Computed values

* CaLa2In9 (P4/mmm), neutral In vacancy (site 1 of 4), 24-atom cell: HSE06 density of states within about 0.4 eV of the Fermi level 0.414 states/eV per atom
* Hf-Co-Al compound HfCoAl2 (P4/mmm), substitutional Ti impurity at the Hf site, 1-in-8 replacement: optB86b-vdW density of states within about 0.4 eV of the Fermi level 0.681 states/eV per atom, spin polarisation near the Fermi level -2.26 %, largest spin moment on one atom 0.377 μB
* niobium palladium silicide (NbPdSi) (Pnma): r2SCAN-L density of states within about 0.4 eV of the Fermi level 0.562 states/eV per atom
* NiSn2 (Pnma): HSE06 density of states within about 0.4 eV of the Fermi level 0.396 states/eV per atom
* Sr8PtBi5 (I-4), neutral Sr vacancy (3-fold site), 28-atom cell: r2SCAN density of states within about 0.4 eV of the Fermi level 0.247 states/eV per atom
* Ti-Cr-Al compound TiCrAl6 (P4/mmm), neutral Al vacancy (next to 8 Al and 4 Ti), 32 atoms per supercell: PBEsol density of states within about 0.4 eV of the Fermi level 0.597 states/eV per atom, spin polarisation near the Fermi level 3.36 %, net spin moment of the cell 6.476 μB, largest spin moment on one atom 1.895 μB
* platinum indium germanide (Pt5InGe) (P4/mmm), substitutional Ag impurity at the Pt site (12-fold site), 1-in-20 replacement: PBEsol density of states within about 0.4 eV of the Fermi level 0.380 states/eV per atom
* W-Pd-Sn compound WPd12Sn3 (P4/mmm), substitutional Pt impurity at the Pd site (site 3 of 5), Pt doping level: 8.33%: LDA density of states within about 0.4 eV of the Fermi level 0.519 states/eV per atom
* Sr-Ir-Cu-Ga compound Sr2IrCu3Ga4 (P-4m2), neutral Sr vacancy, 30 atoms per supercell: HSE06 density of states within about 0.4 eV of the Fermi level 0.424 states/eV per atom
* SrAg6As2 (P4/mmm): HSE06 density of states within about 0.4 eV of the Fermi level 0.260 states/eV per atom
* V4MoCr3 (Pmmm), Co substituting for Cr (14-fold site), 1 in 12: PBEsol density of states within about 0.4 eV of the Fermi level 0.843 states/eV per atom
* Sc4TaP4N (Immm): PBEsol density of states within about 0.4 eV of the Fermi level 0.271 states/eV per atom